Calculations on [Mn(NH₃)(H₂O)₅]2+ (solvent: water) (geometry: octahedral, multiplicity: 6) with B3LYP-D4/C-PCM with 12 explicit outer waters yield an average bond distance between manganese and ammine nitrogen of 2.246 angstrom, an average manganese–water bond length of 2.244 angstrom, a no. of H-bonds donated to outer H₂O of 10 and a number of hydrogen bonds accepted from outer-sphere water molecules of 3.